Calculated properties

[r²SCAN+U] Mg₃Pd₅Ti₃O₁₉ [No. 2]: bulk modulus B_0 = 94 GPa